Computed values

1. reaction GeCl2(NH2)2⁺(g) → GeCl(NH2)2(g) + Cl⁺(g): ωB97M-V//ωB97X-D3(BJ) (remark: not checked against measurements) energy change on dissociation at 0 K 7.59 eV
2. gas-phase dissociation Mo(NMe2)4⁺ → Mo(NMe2)3 + NMe2⁺: ωB97M-V//ωB97X-D3(BJ) (remark: not checked against measurements; a ground state's spin is unsure; the ion is taken intact, though it has a lower isomer) energy change on dissociation at 0 K 6.43 eV
3. loss of neutral Ti from gas-phase Ti(NH2)⁺ to give NH2⁺: ωB97M-V//ωB97X-D3(BJ) (remark: not checked against measurements; a ground state's spin is unsure) energy change on dissociation at 0 K 8.22 eV
4. gas-phase dissociation RuMe(CO)2⁻ → Ru(CO)2⁻ + CH3: ωB97M-V//ωB97X-D3(BJ) (remark: not checked against measurements; unsure, as CCSD(T) disagrees) energy change on dissociation at 0 K 2.88 eV
5. the gas-phase dissociation W(CF3)Cl5⁺ → W(CF3)Cl4⁺ + Cl: ωB97M-V//ωB97X-D3(BJ) (remark: not checked against measurements) energy change on dissociation at 0 K 1.31 eV
6. dissociation of Bi(SH)2⁺ into Bi(SH)⁺ and SH in the gas phase: ωB97M-V//ωB97X-D3(BJ) (remark: not checked against measurements) energy change on dissociation at 0 K 2.42 eV
7. gas-phase dissociation GaCl2(Me-amd)⁺ → GaCl(Me-amd)⁺ + Cl, Me-amd: N,N'-dimethylacetamidinato: ωB97M-V//ωB97X-D3(BJ) (remark: not checked against measurements) energy change on dissociation at 0 K 2.32 eV
8. gas-phase dissociation GaMe(OEt)⁺ → Ga(OEt) + CH3⁺: ωB97M-V//ωB97X-D3(BJ) (remark: not checked against measurements) energy change on dissociation at 0 K 4.19 eV
9. dissociation of Ru(CO)2(NH3)⁺ into Ru(CO)2 and NH3⁺ in the gas phase: ωB97M-V//ωB97X-D3(BJ) (remark: not checked against measurements; unsure, as CCSD(T) disagrees) energy change on dissociation at 0 K 5.10 eV
10. the gas-phase dissociation SiH2=NH⁺ → SiH2N⁺ (rearranged) + H, parent molecule: silanimine: ωB97M-V//ωB97X-D3(BJ) (remark: not checked against measurements) energy change on dissociation at 0 K 2.59 eV
11. gas-phase elimination of the OH⁻ anion from CuF(OH)⁻ to leave CuF: ωB97M-V//ωB97X-D3(BJ) (remark: not checked against measurements; the double hybrid and the other functionals disagree) energy change on dissociation at 0 K 4.05 eV
12. gas-phase dissociation AlMe(SMe)⁺ → Al(SMe)⁺ + CH3: ωB97M-V//ωB97X-D3(BJ) (remark: not checked against measurements) energy change on dissociation at 0 K 3.48 eV
13. gas-phase dissociation TeH(NMe2)⁺ → Te(NMe2)⁺ + H: ωB97M-V//ωB97X-D3(BJ) (remark: not checked against measurements; spin-contaminated) energy change on dissociation at 0 K 2.50 eV
14. gas-phase dissociation GaMe2Et⁺ → GaMeEt + CH3⁺: ωB97M-V//ωB97X-D3(BJ) (remark: not checked against measurements) energy change on dissociation at 0 K 4.86 eV
15. gas-phase fragmentation of the loose ion–neutral complex InCl3(PH3)⁻ to Cl⁻ + InCl2(PH3): ωB97M-V//ωB97X-D3(BJ) (remark: not checked against measurements) energy change on dissociation at 0 K 2.23 eV
16. gas-phase dissociation AlMe3(SMe2)⁺ → AlMe3 + Me2S⁺: ωB97M-V//ωB97X-D3(BJ) (remark: not checked against measurements) energy change on dissociation at 0 K 1.31 eV
17. gas-phase elimination of the OH⁻ anion from TiCl2(OH)⁻ to leave TiCl2: ωB97M-V//ωB97X-D3(BJ) (remark: not checked against measurements; a structure keeps a stray imaginary mode) energy change on dissociation at 0 K 4.61 eV
18. the gas-phase dissociation nOctSH⁺ → CH3CH2CH2CH2CH2CH2CH2CHSH + H⁺, parent molecule: 1-octanethiol: ωB97M-V//ωB97X-D3(BJ) (remark: not checked against measurements) energy change on dissociation at 0 K 8.74 eV
19. gas-phase elimination of an atomic fluorine anion from TiF2(NH2)⁻ to leave TiF(NH2): ωB97M-V//ωB97X-D3(BJ) (remark: not checked against measurements; a ground state's spin is unsure; spin-contaminated) energy change on dissociation at 0 K 3.66 eV
20. gas-phase dissociation SiCl(OMe)⁺ → SiCl⁺ + OCH3: ωB97M-V//ωB97X-D3(BJ) (remark: not checked against measurements) energy change on dissociation at 0 K 2.79 eV
21. the gas-phase dissociation SnMe3(NSi2H6)⁻ → SnMe2(NSi2H6) + CH3⁻: ωB97M-V//ωB97X-D3(BJ) (remark: not checked against measurements; the ion is at best metastable) energy change on dissociation at 0 K 2.90 eV
22. the gas-phase dissociation InMe3(NH3)⁺ → InMe2(NH3)⁺ + CH3: ωB97M-V//ωB97X-D3(BJ) (remark: not checked against measurements) energy change on dissociation at 0 K 0.41 eV
23. the gas-phase dissociation AsHMe2⁺ → AsMe2 + H⁺: ωB97M-V//ωB97X-D3(BJ) (remark: not checked against measurements) energy change on dissociation at 0 K 8.09 eV
24. gas-phase dissociation MoCl4(OtBu)⁻ → MoCl4⁻ + OtBu: ωB97M-V//ωB97X-D3(BJ) (remark: not checked against measurements) energy change on dissociation at 0 K 3.07 eV